Calculated properties

Hf2Co12P7 (P-6), neutral Co vacancy (site 4 of 4), 42-atom cell, from the pure elements by r2SCAN meta-GGA -> E$_f$ 0.68 eV
PdPt$_6$V (P4/mmm), neutral vanadium antisite on the Pd site, vs. pure elements, 32 atoms/cell by PET-OMat-S (machine-learned potential) -> E$_f$ -1.30 eV
InBi4Te7 (P-3m1), neutral Te vacancy (site 3 of 4), 36-atom cell, from the pure elements by DFT-LDA (remark: doubtful: it includes the strain energy of another functional's geometry) -> E$_f$ 1.74 eV
GaIn$_2$Sc$_3$N$_6$ (Amm2), neutral vacant Sc site (Va$_\text{Sc}$) (site 3 of 3), vs. pure elements, 24 atoms/cell by SevenNet-0+D3(BJ) (machine-learned potential) -> E$_f$ 8.46 eV